First-principles data

DFT (LDA) run on FrSnBr3 (No. 221), Al_Sn center, x_Al = 25% finished: computed HOMO-LUMO energy gap ΔEHL = 0.000 eV
DFT (PBEsol) run on TiSn3S7Se (No. 160), Al_Sn center, substitution level 1/6 finished: computed HOMO-LUMO energy gap ΔEHL = 0.000 eV
DFT (PBEsol) run on Mg4GaHg11Te16 (No. 121) finished: computed HOMO-LUMO energy gap ΔEHL = 0.000 eV
hybrid DFT (HSE06) run on ordered HgS0.25Se0.75 (No. 25) finished: computed HOMO-LUMO energy gap ΔEHL = 0.000 eV
r2SCAN+D3(BJ) run on SnPt2S2Se4 (P3m1), neutral Se vacancy (site 4 of 4), 36-atom cell finished: computed HOMO-LUMO energy gap ΔEHL = 0.132 eV
GFN1-xTB (tight binding) run on ZrSe3 (No. 11), Bi_Se center (site 2 of 3), substitution level 1/24 finished: computed HOMO-LUMO energy gap ΔEHL = 0.000 eV
DFT (PBEsol) run on In8P3As2Sb3 (Cm), Si substituting for P (site 1 of 3), 1 in 9 finished: computed HOMO-LUMO energy gap ΔEHL = 0.000 eV
hybrid DFT (HSE06) run on Rb2Pt3S4 (No. 69), neutral H_i center, 36 atoms/cell finished: computed HOMO-LUMO energy gap ΔEHL = 1.125 eV, cell spin magnetic moment = 1 Bohr magnetons, maximum site-projected spin moment = 0.315 Bohr magnetons
hybrid DFT (HSE06) run on Ga6Ge5 (No. 167) finished: computed HOMO-LUMO energy gap ΔEHL = 0.131 eV
HSEsol run on InCrS3, Cl_S center (next to 1 Cr and 2 In) in a sheet, substitution level 1/12 finished: computed HOMO-LUMO energy gap ΔEHL = 1.442 eV, cell spin magnetic moment = 13 Bohr magnetons, maximum site-projected spin moment = 3.628 Bohr magnetons
DFT (LDA) run on alpha-quartz GeO2 (P3121), Rh substituting for Ge, 16.7% Rh finished: computed HOMO-LUMO energy gap ΔEHL = 0.157 eV
TPSSh run on Na3Sn2F6Cl (R-3c), Ca substituting for Na (site 2 of 2), 1 in 6 finished: computed HOMO-LUMO energy gap ΔEHL = 0.000 eV
vdW-DF-cx run on In3Al3As4Sb2 (No. 8), neutral O_i center, 36 atoms/cell finished: computed HOMO-LUMO energy gap ΔEHL = 0.101 eV
BEEF-vdW run on Sr2CaIn2As4 (No. 2), neutral In_As center (next to 1 Ca, 3 In and 3 Sr), 36 atoms/cell finished: computed HOMO-LUMO energy gap ΔEHL = 0.113 eV
hybrid DFT (HSE06) run on SnMoSe4, isolated sheet finished: computed HOMO-LUMO energy gap ΔEHL = 0.000 eV
r2SCANh run on Hf2TiInN (No. 123), neutral Va_N center, 30 atoms/cell (remark: doubtful: the moment doesn't fit the electron count, so bands are partly filled on this k-mesh) finished: computed HOMO-LUMO energy gap ΔEHL = 0.000 eV, cell spin magnetic moment = 1.5 Bohr magnetons, maximum site-projected spin moment = 0.647 Bohr magnetons
HSE06+D3(BJ) run on Hf2Zr2S7Se (No. 156), Br_S center (site 1 of 7), substitution level 1/28 finished: computed HOMO-LUMO energy gap ΔEHL = 0.000 eV
hybrid DFT (HSE06) run on Ga4PAs2Sb (No. 38), neutral Va_Ga center (next to 2 As and 2 Sb), 32 atoms/cell finished: computed HOMO-LUMO energy gap ΔEHL = 0.000 eV
B1WC run on stannite Cu2CdGeTe4 finished: computed HOMO-LUMO energy gap ΔEHL = 0.697 eV
DFT (LDA) run on SrGa4O7 (No. 15), As_O center (site 4 of 4), substitution level 1/14 finished: computed HOMO-LUMO energy gap ΔEHL = 0.000 eV
evGW@r2SCAN run on RbScCr2O8 (No. 12), neutral Li_i center, 36 atoms/cell finished: computed HOMO-LUMO energy gap ΔEHL = 3.531 eV
rVV10 run on Sb4Te3 (No. 166), Mn_Sb center (site 4 of 4), x_Mn = 12.5% (remark: doubtful: the moment doesn't fit the electron count, so bands are partly filled on this k-mesh) finished: computed HOMO-LUMO energy gap ΔEHL = 0.000 eV
hybrid DFT (HSE06) run on Ga6As5Sb (No. 156), neutral Va_As center (site 2 of 5), 36 atoms/cell (remark: doubtful: the moment doesn't fit the electron count, so bands are partly filled on this k-mesh) finished: computed HOMO-LUMO energy gap ΔEHL = 0.000 eV, cell spin magnetic moment = 2 Bohr magnetons, maximum site-projected spin moment = 0.175 Bohr magnetons
N12-SX run on CaAs2 (No. 11) finished: computed HOMO-LUMO energy gap ΔEHL = 0.035 eV
EV93 run on α-OsP4, Mn_Os center, substitution level 1/6 finished: computed HOMO-LUMO energy gap ΔEHL = 0.143 eV
DFT (LDA) run on GaAl3P3Sb (No. 156), In_Ga center, substitution level 1/4 finished: computed HOMO-LUMO energy gap ΔEHL = 0.000 eV
PBEsol+SOC run on Cu3N (Pm-3m), W substituting for Cu, 1 in 24 (remark: doubtful: the moment doesn't fit the electron count, so bands are partly filled on this k-mesh) finished: computed HOMO-LUMO energy gap ΔEHL = 0.000 eV
DFT (r2SCAN) run on In2NP (P3m1), neutral H interstitial, 36-atom cell finished: computed HOMO-LUMO energy gap ΔEHL = 0.000 eV
r2SCAN-L run on B7P2As3Sb2 (No. 160), N_P center (site 1 of 2), substitution level 1/6 finished: computed HOMO-LUMO energy gap ΔEHL = 0.193 eV
DFT (PBEsol) run on In5GaP3As3 (No. 6), neutral Ga_In center (site 5 of 5), 24 atoms/cell finished: computed HOMO-LUMO energy gap ΔEHL = 0.000 eV
DFT (PBEsol) run on Cd3Hg3S5Te (Cm) finished: computed HOMO-LUMO energy gap ΔEHL = 0.095 eV
DFT (r2SCAN) run on Ag3VTe4 (Pmn21), I substituting for Te (site 3 of 3), 1 in 16 finished: computed HOMO-LUMO energy gap ΔEHL = 0.000 eV